Calculated properties

Calculations on Ru2Ir9Co (P4/mmm) (+1% biaxial strain in the (100) plane) with PBEsol yield an atomic volume of 13.8 Å^3/atom.

Calculations on tetragonal La5Ag4Sn (P4/mmm) (+3.38% [110]/[001] shear strain) with HSE06 yield an average DOS within approximately ±0.2 eV of the Fermi level of 0.749 states/eV per atom.

Calculations on hexagonal La6CoSn2 (P-62m) ((0001) biaxial strain, ε = +0.75%) with PBEsol yield an atomic volume of 29.2 Å^3/atom.

Calculations on AgTaO3 (C2/m) with HSE06 yield a calculated direct band gap of 3.611 eV and a median energy of optical excitations of 8.967 eV.